At the r2SCAN+rVV10 level, Cs2Tb6N2Te7 (space group C2/m) shows an electron effective mass along b of 0.19 m₀, an effective electron mass at 13° to the a direction of 1.3 m₀ and an effective mass of electrons at an angle of 13° to the normal of the ab plane of 1.6 m₀. According to DFT (r2SCAN), orthorhombic La7S (space group Cmcm) has a saturation magnetization of 0.004 T and a spin polarization P at the Fermi energy of 3 %. At the DFT (r2SCAN) level, rhombohedral InNbO3 (space group R-3) shows a number of electrons in occupied 5s states per In atom of 1.6, a centroid of the occupied In 5s PDOS (E_VBM = 0) of -3.00 eV, a number of electrons in occupied 5p states per In atom of 0.7, a centroid of the occupied In 5p PDOS (E_VBM = 0) of -3.92 eV, a number of electrons in occupied 4d states per Nb atom of 2.5 and a centroid of the occupied Nb 4d PDOS (E_VBM = 0) of -6.24 eV. According to r2SCAN+U, tetragonal GaHfMoO6 (space group P42nm) has an effective hole mass parallel to the ab plane of 6.3 m₀ and a hole effective mass along the c axis of 5.5 m₀. At the DFT (r2SCAN) level, ScTi3 (space group P63/mmc) shows a CIELAB lightness L* of 81, a CIE a* of 0.00, a colour coordinate b* of 0.00 and a colour coordinate C* (CIELAB) of 0.00. At the DFT (r2SCAN) level, ScOsGe (space group P-62m) shows a number of electrons in occupied 4p states per Ge atom of 3.1 and an occupied Ge 4p band center relative to the Fermi level of -3.88 eV. According to DFT (r2SCAN), C40 NbSi2 (space group P6222) has a DOS(EF) of 0.34 per eV per atom. At the DFT (r2SCAN) level, orthorhombic La2Cu3Ge (space group Fmmm) shows a reflectance at 450 nm of 42 %, a reflectance at 550 nm of 53 %, a reflectance at 633 nm of 58 % and a reflectance at 650 nm of 58 %.